Calculated properties

* Zr2Mn3Ni4 [C2/m]: DFT-r2SCAN (remark: the magnetic order is undecided) largest atomic magnetic moment 3.11 μ_B, J<sub>s</sub> 0.00 T, magnitude of the spin polarization at the Fermi level 0.00 %, lowest energy among non-FM spin configurations, referenced to FM -146 meV per magnetic atom
* CuPd<sub>6</sub>Sn<sub>2</sub>(110) surface [P4<sub>2</sub>/mnm]: DFT-r2SCAN E<sub>surf</sub> 1.42 J m⁻²
* ErFe8Al4 [I4/mmm]: DFT-r2SCAN shear modulus μ 64 GPa, Young's modulus 164 GPa
* K<sub>2</sub>Te<sub>2</sub>O<sub>5</sub> (potassium pyrotellurite) [C2/c]: DFT-r2SCAN D<sub>calc</sub> 4.00 g/cm^3, E<sub>compound</sub> − E<sub>competing</sub> phases 48 meV/atom, E<sub>coh</sub> per atom 3.71 eV atom⁻¹
* CuGe<sub>4</sub>Zr<sub>2</sub>(041) surface [Cmcm]: DFT-r2SCAN E<sub>surf</sub> 1.45 J m⁻²
* Lu6Al2C [P4/mmm]: r2SCAN+rVV10 D<sub>calc</sub> 9.14 g/cm^3, E<sub>compound</sub> − E<sub>competing</sub> phases 34 meV/atom, E<sub>coh</sub> per atom 5.15 eV atom⁻¹, DOS(E<sub>F</sub>) 0.61 per eV per atom
* Hg<sub>7</sub>Mg<sub>8</sub>O<sub>16</sub>Pb [C2/m]: B3LYP ΔH<sub>f</sub> -1.58 eV atom⁻¹
* O<sub>32</sub>Ti<sub>7</sub>Zn<sub>16</sub>Zr(22-1) surface [C2/m]: DFT-r2SCAN E<sub>surf</sub> 1.03 J m⁻²
* β-PrZnPO [R-3m], (0001) surface: DFT-r2SCAN E<sub>surf</sub> 0.53 J m⁻²
* BaCuLuS<sub>3</sub> [Cmcm]: DFT-r2SCAN D<sub>calc</sub> 5.79 g/cm^3, E<sub>compound</sub> − E<sub>competing</sub> phases -60 meV/atom, E<sub>coh</sub> per atom 5.13 eV atom⁻¹
* Ba<sub>8</sub>HfO<sub>24</sub>Sn<sub>7</sub> [I4/mmm]: DFT-r2SCAN E<sub>f</sub>(V_O) at the surface 2.95 eV
* AuCa<sub>2</sub>P [R-3m]: r2SCAN+rVV10 bulk modulus 43 GPa
* O<sub>6</sub>TaTlW [Ima2]: DD-r2SCANH with spin-orbit coupling offset of the lowest direct gap above the band gap computed with DD-r²SCANH 0.03 eV
* In<sub>2</sub>NiSe<sub>4</sub> [P-3m1]: r2SCAN+rVV10 D<sub>calc</sub> 5.64 g/cm^3, E<sub>compound</sub> − E<sub>competing</sub> phases 16 meV/atom
* Cd<sub>2</sub>SiO<sub>4</sub> (cadmium orthosilicate) [Pnma]: DFT-r2SCAN ΔH<sub>f</sub> -2.07 eV atom⁻¹
* AlSiTe3 [P-31m]: r2SCAN+rVV10 V/N 29.2 Å³/atom